{"compound": "homogeneous gas-phase protolytic reaction between TiH2I2 and H2 producing TiH3I and HI", "method": "collision-limit rate theory on r²SCAN-D4//ωB97X-D3(BJ)", "remark": "the same calculation in ωB97M-V missed its lab check on rates; no saddle was found, and the real rate may be far lower", "upper bound on log10 k_HPL at 100 °C (k in cm³/molecule/s)": -36.0, "upper bound on log10 k_HPL at 200 °C (k in cm³/molecule/s)": -30.1, "upper bound on log10 k_HPL at 300 °C (k in cm³/molecule/s)": -26.3, "upper bound on log10 k_HPL at 400 °C (k in cm³/molecule/s)": -23.6}
{"compound": "gas-phase ligand-exchange reaction HfH2Cl2 + BH3 → HfH3Cl + BH2Cl", "method": "collision-limit rate theory on CCSD(T)//ωB97X-D3(BJ)", "remark": "not checked against measurements; no saddle was found, and the real rate may be far lower; the pair may be trapped as a complex", "upper bound on log10 k_HPL at 100 °C (k in cm³/molecule/s)": -26.4, "upper bound on log10 k_HPL at 200 °C (k in cm³/molecule/s)": -22.7, "upper bound on log10 k_HPL at 300 °C (k in cm³/molecule/s)": -20.2, "upper bound on log10 k_HPL at 400 °C (k in cm³/molecule/s)": -18.5}
{"compound": "gas-phase ligand-exchange reaction AlH2Cl + BH3 → AlH3 + BH2Cl", "method": "collision-limit rate theory on r²SCAN-D4//ωB97X-D3(BJ)", "remark": "not checked against measurements; no saddle was found, and the real rate may be far lower; the pair may be trapped as a complex", "upper bound on log10 k_HPL at 100 °C (k in cm³/molecule/s)": -18.2, "upper bound on log10 k_HPL at 200 °C (k in cm³/molecule/s)": -16.3, "upper bound on log10 k_HPL at 300 °C (k in cm³/molecule/s)": -15.0, "upper bound on log10 k_HPL at 400 °C (k in cm³/molecule/s)": -14.1}
{"compound": "gas-phase ligand exchange Ta((CH3)3CN)(N(CH3)2)3 + AlH(CH3)2 → TaH((CH3)3CN)(N(CH3)2)2 + Al(N(CH3)2)(CH3)2", "method": "collision-limit rate theory on PW6B95-D3(BJ)//ωB97X-D3(BJ)", "remark": "not checked against measurements; no saddle was found, and the real rate may be far lower; the pair may be trapped as a complex", "upper bound on log10 k_HPL at 100 °C (k in cm³/molecule/s)": -9.5, "upper bound on log10 k_HPL at 200 °C (k in cm³/molecule/s)": -9.5, "upper bound on log10 k_HPL at 300 °C (k in cm³/molecule/s)": -9.5, "upper bound on log10 k_HPL at 400 °C (k in cm³/molecule/s)": -9.4}
{"compound": "gas-phase ligand-exchange reaction HfH(CH3O)3 + BH3 → HfH2(CH3O)2 + BH2OCH3", "method": "collision-limit rate theory on CCSD(T)//ωB97X-D3(BJ)", "remark": "not checked against measurements; no saddle was found, and the real rate may be far lower; the pair may be trapped as a complex", "upper bound on log10 k_HPL at 100 °C (k in cm³/molecule/s)": -13.0, "upper bound on log10 k_HPL at 200 °C (k in cm³/molecule/s)": -11.8, "upper bound on log10 k_HPL at 300 °C (k in cm³/molecule/s)": -11.0, "upper bound on log10 k_HPL at 400 °C (k in cm³/molecule/s)": -10.4}
{"compound": "gas-phase ligand-exchange reaction Hf(CH3)3F + Al(CH3)3 → Hf(CH3)4 + Al(CH3)2F", "method": "collision-limit rate theory on CCSD(T)//ωB97X-D3(BJ)", "remark": "not checked against measurements; no saddle was found, and the real rate may be far lower", "upper bound on log10 k_HPL at 100 °C (k in cm³/molecule/s)": -15.0, "upper bound on log10 k_HPL at 200 °C (k in cm³/molecule/s)": -13.8, "upper bound on log10 k_HPL at 300 °C (k in cm³/molecule/s)": -13.0, "upper bound on log10 k_HPL at 400 °C (k in cm³/molecule/s)": -12.5}
{"compound": "homogeneous gas-phase protolytic reaction between Ni(NH2)Cl and NH3 producing Ni(NH2)2 and HCl", "method": "collision-limit rate theory on ωB97M-V//ωB97X-D3(BJ)", "remark": "this method missed its lab check on rates; no saddle was found, and the real rate may be far lower", "upper bound on log10 k_HPL at 100 °C (k in cm³/molecule/s)": -24.5, "upper bound on log10 k_HPL at 200 °C (k in cm³/molecule/s)": -21.3, "upper bound on log10 k_HPL at 300 °C (k in cm³/molecule/s)": -19.2, "upper bound on log10 k_HPL at 400 °C (k in cm³/molecule/s)": -17.7}
{"compound": "gas-phase oxidative addition of GeH4 to Ru(tmm)(CO)2 to give RuH(GeH3)(tmm)(CO)2", "system": "tmm: trimethylenemethane", "method": "collision theory for hard spheres 5 Å across", "remark": "not checked against measurements; no saddle was found, and the real rate may be far lower; may be far slower at low pressure", "upper bound on log10 k_HPL at 100 °C (k in cm³/molecule/s)": -9.5, "upper bound on log10 k_HPL at 200 °C (k in cm³/molecule/s)": -9.5, "upper bound on log10 k_HPL at 300 °C (k in cm³/molecule/s)": -9.4, "upper bound on log10 k_HPL at 400 °C (k in cm³/molecule/s)": -9.4}
{"compound": "the gas-phase oxidative addition Rh(acac)(CO) + GeH4 → RhH(GeH3)(acac)(CO)", "system": "acac: acetylacetonate", "method": "collision theory for hard spheres 5 Å across", "remark": "not checked against measurements; no saddle was found, and the real rate may be far lower; may be far slower at low pressure", "upper bound on log10 k_HPL at 100 °C (k in cm³/molecule/s)": -9.5, "upper bound on log10 k_HPL at 200 °C (k in cm³/molecule/s)": -9.5, "upper bound on log10 k_HPL at 300 °C (k in cm³/molecule/s)": -9.4, "upper bound on log10 k_HPL at 400 °C (k in cm³/molecule/s)": -9.4}
{"compound": "gas-phase ligand-exchange reaction ScHCl2 + SiH4 → ScH2Cl + SiH3Cl", "method": "collision-limit rate theory on CCSD(T)//ωB97X-D3(BJ)", "remark": "not checked against measurements; no saddle was found, and the real rate may be far lower", "upper bound on log10 k_HPL at 100 °C (k in cm³/molecule/s)": -29.3, "upper bound on log10 k_HPL at 200 °C (k in cm³/molecule/s)": -24.9, "upper bound on log10 k_HPL at 300 °C (k in cm³/molecule/s)": -22.0, "upper bound on log10 k_HPL at 400 °C (k in cm³/molecule/s)": -20.0}
{"compound": "vapour-phase abstraction Al(CH3CH(CH3)O)(CH3)2 + Br → Al(CH3CH(CH2)O)(CH3)2 + HBr", "method": "collision-limit rate theory on r²SCAN-D4//ωB97X-D3(BJ)", "remark": "no saddle was found, and the real rate may be far lower; the pair may be trapped as a complex", "upper bound on log10 k_HPL at 100 °C (k in cm³/molecule/s)": -14.3, "upper bound on log10 k_HPL at 200 °C (k in cm³/molecule/s)": -12.9, "upper bound on log10 k_HPL at 300 °C (k in cm³/molecule/s)": -12.0, "upper bound on log10 k_HPL at 400 °C (k in cm³/molecule/s)": -11.3}